| Crystal | Symmetry | Functional | Remark | Unit cell dimension c [angstrom] |
|---|---|---|---|---|
| Zn3Al | R-3m, rhombohedral | r2SCAN | doubtful: two programs disagree under PBEsol | 25.95 |